Simulation summary

Crystal, Space group, System, Method, Theoretical energy band gap [eV]
CaP₂, P2₁/m, -, DFT-HSE06, 0.00
NiPd₄, -, "(001) thin film, about 9 Å thick ({100} on the underlying cubic axes), with Li for the outermost Pd", DFT-r2SCAN, 0.00